{"compound": "amorphous mixed oxide of indium, gallium and zinc in the atomic proportions 4:1:1", "system": "O atom (bonded to 3 In; 2.45 Å from the defect) at an O vacancy holding one H (charge -1; as H on metal; the missing O was bonded to 3 In; nearest metals In at 1.4 Å, In at 2.2 Å, In at 2.6 Å, In at 3.6 Å and Ga at 3.8 Å)", "method": "r2SCAN", "remark": "such values missed their lab check; a learned potential made the glass; metals trap two of the electrons, and in HSE06 such forms are almost never as stable as charge +1; includes a lasting rearrangement of the glass", "quadrupole coupling C_Q of ¹⁷O [MHz]": 3.60, "field-gradient asymmetry η": 0.59}
{"compound": "F/Cu(111) at a coverage of 6.1 atoms/nm²", "system": "recoil ejection of CuF from the surface, kick along the outward normal to the group CuF as a whole with ligands that it shared with its neighbours, which has 9 Cu-Cu and 2 F-Cu bonds to the surface and whose Cu lies 1.44 Å below the highest atom, 0.66 nm² cell at 0 K, one trajectory after a recoil of 5.356 eV", "method": "r²SCAN molecular dynamics", "remark": "may be off, as the trajectory didn't conserve energy well", "rise of the CuF (at 145.53 fs) [Å]": 3.50, "rise of the CuF (at 181.49 fs) [Å]": 4.04, "rise of the CuF (at 217.45 fs) [Å]": 4.51}
{"compound": "pristine β-Ga2O3(010)", "system": "S atom (bonded to H and C, and to Ga of the surface; donating an H bond to O) of intact adsorbed EtSH, coverage 0.73 per nm²", "method": "HSE06 ΔSCF on r²SCAN+rVV10 geometries", "remark": "its lab check passed, but had no case like this; the surface is metastable, as it has a lower form; at best metastable, as a reacted form is lower", "core-level S 2p3/2 binding energy (from the vacuum level of the adsorbate-free surface, calibrated to one measured line) [eV]": 169.74}
{"compound": "Nb", "space_group": "Im-3m", "system": "Re on Nb's site at the 1/2⟨111⟩ edge dislocation, Burgers vector 1/2⟨111⟩, line along ⟨112⟩, glide plane (110), one defect per 8.0 Å of line", "method": "PBEsol", "distance from Re to its nearest atom (at the core) [Å]": 2.51, "Löwdin charge of Re (at the core) [e]": 0.16, "distance of its best site from the core's centre [Å]": 1.1, "excess Voronoi volume of its best site in the clean core [%]": -3.5}
{"compound": "clean AlN(10-10)", "system": "reaction AsH3(g) → AsH2* + H* (dissociative adsorption; AsH2 goes to the Al atom and H to the N atom) at two bonded surface atoms (bare Al and bare N), 1.23 nm² cell", "method": "transition-state theory on HSE06-D3(BJ)//r²SCAN+rVV10", "remark": "r2SCAN+rVV10 missed its lab check on barriers", "log10 of the rate constant of crossing the barrier in s⁻¹ (from the adsorbed state, 1100 °C)": 11.0, "log10 of the rate constant of crossing the barrier in s⁻¹ (from the adsorbed state, 1350 °C)": 11.4, "log10 of the rate constant of crossing the barrier in s⁻¹ (from the adsorbed state, 1600 °C)": 11.8}
{"compound": "3-atom W cluster on Ge(100)-(2×1):H with one H on each dimer atom", "system": "lowest form found, including any reaction with the surface", "method": "PBEsol", "remark": "the same calculation in r2SCAN+rVV10 missed its lab check; an atom lies within the surface; may include a change of the surface itself; it reacts with the surface, and a lower structure may well be missing", "binding energy per atom against isolated adatoms (positive if bound) [eV]": 0.62}
{"compound": "C2 Si1 Ti3", "space_group": "P63/mmc", "system": "Os_i diffusion", "method": "PBEsol on r²SCAN geometries", "remark": "not checked against measurements", "migration barrier (within the (001) plane) [eV]": 1.15, "upper bound on the migration barrier (in all three dimensions) [eV]": 8.93, "solution energy at the highest saddle (against bulk Os) [eV]": 2.44}
{"compound": "Co(CO)4* → Co(CO)3* + CO* on Co-precovered, Si-terminated CoSi2(111) (5.4 Co/nm²)", "system": "1.12 nm² cell", "method": "harmonic transition-state theory on optB88-vdW//rev-vdW-DF2", "remark": "the same calculation in rev-vdW-DF2 missed its lab check on clean surfaces' barriers; the program warned about an electronic state; no saddle, as the path falls straight to the products; may be too fast, as any rise to the separated fragments isn't counted", "log10 of the reaction probability per collision from the gas (300 °C)": 0.0}
{"compound": "the gas-phase protolysis YCl3 + (CH3)2NNH2 → Y(CH3N(CH3)NH)Cl2 + HCl", "method": "collision-limit rate theory on CCSD(T)//ωB97X-D3(BJ)", "remark": "the same calculation in ωB97M-V missed its lab check on rates; no saddle was found, and the real rate may be far lower; the pair may be trapped as a complex", "log10 of an upper bound on the rate constant in cm³ molecule⁻¹ s⁻¹ (100 °C, high-pressure limit)": -14.7, "log10 of an upper bound on the rate constant in cm³ molecule⁻¹ s⁻¹ (200 °C, high-pressure limit)": -13.8, "log10 of an upper bound on the rate constant in cm³ molecule⁻¹ s⁻¹ (300 °C, high-pressure limit)": -13.2, "log10 of an upper bound on the rate constant in cm³ molecule⁻¹ s⁻¹ (400 °C, high-pressure limit)": -12.8}
{"compound": "SiF2CH3_ad → CH3_ad + SiF2_ad on ZrSi2(021) (Si-term., c < a < b)", "method": "harmonic transition-state theory on optB88-vdW//rev-vdW-DF2", "remark": "the same calculation in rev-vdW-DF2 missed its lab check on barriers", "log10 of the forward rate constant in s⁻¹ (200 °C)": -4.8, "log10 of the forward rate constant in s⁻¹ (300 °C)": -1.7, "log10 of the forward rate constant in s⁻¹ (400 °C)": 0.4, "log10 of the backward rate constant in s⁻¹ (300 °C, per site at unit coverages)": -2.5}
{"compound": "interstitial H near the interface of orthorhombic Hf0.5Zr0.5O2(100) on amorphous Al2O3", "system": "6.5 Å into the orthorhombic Hf0.5Zr0.5O2 from interface 1, bonded to 1 O at charge +1, bonded to 1 Hf + 1 Zr at charge -1, Fermi level at the VBM of orthorhombic Hf0.5Zr0.5O2, against H2 molecules", "method": "r2SCAN", "remark": "one site in one model; its depth differs with its charge; not checked against measurements", "formation energy (charge +1) [eV]": -1.96, "formation energy (charge -1) [eV]": 4.45}
{"compound": "bare Mo(110) surface", "system": "band of the antisymmetric deformation of CH3 bonded to C (4 modes per cell) at the reacting site after the step Ru(dmbd)(CO)3 → Ru(dmbd)(CO)2* + CO* (dmbd = 2,3-dimethylbutadiene), 1.1 nm² cell", "method": "r²SCAN+rVV10", "remark": "such values missed their lab check in r2SCAN+rVV10; the product may have lower forms", "harmonic wavenumber (intensity-weighted mean) [cm-1]": 1474, "harmonic wavenumber with D in place of H [cm-1]": 1055}
{"compound": "hydroxylated rutile SnO2(110) with 4.7 terminal and 4.7 bridging OH groups per nm²", "system": "reaction O-Sn(NMe2)3* → O-Sn(NMe2)(NMeCH2)* + HNMe2 (hydrogen transfer between ligands; following O-H* + Sn(NMe2)4 → O-Sn(NMe2)3* + HNMe2; the grafted Sn is bonded to one O and one OH of the surface), 1.29 nm² cell", "method": "rev-vdW-DF2//r²SCAN+rVV10", "remark": "not checked against measurements; a structure isn't fully relaxed; sensitive to the slab's thickness; the starting surface has a lower form", "reaction energy (to the separated products, at the best site found) [eV]": 1.76}
{"compound": "the reaction Al(CH3)3* → Al(CH3)2* + CH3* on Al-terminated Al3Ti(110) precovered with 17.9 Ti per nm²", "system": "1.4 nm² cell", "method": "harmonic transition-state theory on RPBE//rev-vdW-DF2", "remark": "the surface itself rearranges; the program warned about an electronic state; no saddle was found on the path", "log10 of the reaction probability per collision from the gas (300 °C)": 0.0}
{"compound": "non-crystalline Ga-Zn oxide of metal composition Ga:Zn = 1:1", "system": "O atom (neighbours Ga at 1.81 Å (which has 4 O), Zn at 1.98 Å (4 O), Zn at 2.01 Å (4 O); 3.98 Å from the defect) at interstitial H (charge -1; as H on metal; nearest metals Zn at 1.6 Å, Zn at 2.0 Å, Zn at 3.2 Å, Ga at 3.2 Å and Zn at 3.5 Å)", "method": "r²SCAN ΔSCF", "remark": "not checked against measurements; a learned potential made the glass; usually not the lowest form at this charge; without the cell's charged background, about 0.2 eV higher per unit of positive charge", "core-level O 1s binding-energy shift (relative to its element's mean in the defect-free film) [eV]": -0.55}
{"compound": "nitrogen on the oxygen site with added fluorine near the interface of a-HfO2 on a-In2O3", "system": "5.5 Å into the amorphous In2O3 from interface 1", "method": "HSE06", "remark": "one site in one model; includes a wider rearrangement of the stack; a lower state of another sort isn't counted; an unsure charge correction; its depth differs with its charge; not checked against measurements", "binding energy (positive if bound) relative to a free F atom (charge +5 before and after) [eV]": 2.32}
{"compound": "InAs (F-43m) with 6.25% of the As atoms replaced by Sb (1.1×10²¹ cm⁻³)", "system": "periodic array of neutral dopants, at the undoped r2SCAN+rVV10 lattice, no spin-orbit coupling", "method": "TASK on r²SCAN geometries", "remark": "not checked against measurements", "shift of the valence band edge on doping (aligned at the host's cores) [eV]": 0.071, "spectral weight kept by the valence band edge [%]": 97, "share of the valence band edge on Sb [%]": 10, "shift of the conduction band edge on doping (aligned at the host's cores) [eV]": 0.091, "spectral weight kept by the conduction band edge [%]": 98, "share of the conduction band edge on Sb [%]": 2.7}
{"compound": "zinc-blende CdTe", "space_group": "F-43m", "system": "As on Te's site, charge -1, atom: Cd with 1 As at 2.59 Å and 3 Te at 2.89 Å, 2.6 Å from the defect", "method": "r²SCAN ΔSCF", "remark": "such values missed their lab check, which had only other elements", "core-level Cd 3d binding-energy shift (relative to the perfect crystal) [eV]": -0.60, "initial-state part of the Cd 3d shift (relative to the perfect crystal) [eV]": -0.57, "final-state (screening) part of the Cd 3d shift (relative to the perfect crystal) [eV]": -0.03}
{"compound": "non-crystalline In-Ga oxide of metal composition In:Ga = 2:1", "system": "O atom (bonded to 3 In and 1 Ga; 2.47 Å from the defect) at an O vacancy with one H 2.6 Å away (charge -1; as H on metal; the missing O was bonded to 2 In and 1 Ga; the metals nearest to the vacant site are In at 1.4 Å, In at 1.9 Å, Ga at 2.2 Å, In at 3.4 Å and In at 3.4 Å)", "method": "r2SCAN", "remark": "not checked against measurements; a learned potential made the glass; metals trap two of the electrons, and in HSE06 such forms are almost never as stable as charge +1; without the cell's charged background, about 0.2 eV higher per unit of positive charge; with the core hole its sign may differ", "initial-state O 1s binding-energy shift (relative to its element's mean in the defect-free film) [eV]": 0.29, "initial-state O 1s binding-energy shift (relative to the same atom without the defect) [eV]": 0.19}
{"compound": "rutile GeO2", "space_group": "P42/mnm", "system": "interstitial gold atom (Au_i), in the growth that favours it most, with chemical potentials relative to the elements of 0 eV for Au", "method": "r²SCAN with HSE06 band edges + a hydrogenic model with r²SCAN's band mass", "remark": "a lower state may be missing; not converged with the cell's size; not checked against measurements", "formation energy with Fermi level at valence band top (charge 0) [eV]": 9.97}
{"compound": "In3AlAs4", "space_group": "P-43m", "system": "Bi on In's site, an ordered alloy", "method": "HSE06", "remark": "a charge may not be stable", "highest stable charge [e]": 2}
{"compound": "α-GaN", "system": "rhodium incorporated on the gallium sublattice (Rh_Ga), charge -1, spin 3/2, about C3v symmetry, nucleus: Ga with 4 N at 1.95 to 1.97 Å, 5.16 Å from the atom with the most spin", "method": "PBEsol on HSE06 geometries", "quadrupole coupling eQVzz/h of ⁶⁹Ga [MHz]": 6.45, "net spin on the atom (in its Voronoi cell) [electrons]": 0.002}
{"compound": "amorphous mixed oxide of indium, gallium and zinc in the atomic proportions 2:1:1", "system": "In atom (bonded to 7 O; 3.72 Å from the defect) at an O vacancy holding one H (charge -1; as H on metal; the missing O was bonded to 1 In and 2 Ga; nearest metals Ga at 1.9 Å, Ga at 2.0 Å, In at 2.3 Å, In at 3.0 Å and Zn at 3.5 Å)", "method": "HSE06 on r²SCAN geometries", "remark": "such values missed their lab check, which had only other elements; a learned potential made the glass; it may ionize in a larger cell; metals trap two of the electrons, and in HSE06 such forms are almost never as stable as charge +1", "quadrupole coupling C_Q of ¹¹⁵In [MHz]": -280}
{"compound": "α-Al2O3", "space_group": "R-3c", "system": "vacancy-hafnium pair (V_Al–Hf_Al), charge -3, spin 1/2, about C1 symmetry, nucleus: Hf with 6 O at 1.91 to 2.26 Å, part of the defect and with the most spin", "method": "HSE06", "net spin on the atom (in its Voronoi cell) [electrons]": 0.670, "net s spin on the atom (in its PAW sphere) [electrons]": 0.003, "net p spin on the atom (in its PAW sphere) [electrons]": 0.005, "net d spin on the atom (in its PAW sphere) [electrons]": 0.644}